Within HSE06, a substitutional beryllium impurity at the indium site (BeIn) in ordered In<sub>0.5</sub>Al<sub>0.5</sub>P (P-4m2) is found to have a closest beryllium–phosphorus distance, charge state -1 of 2.25 Å and a Be displacement from the ideal lattice site, charge state -1 of 0.01 Å.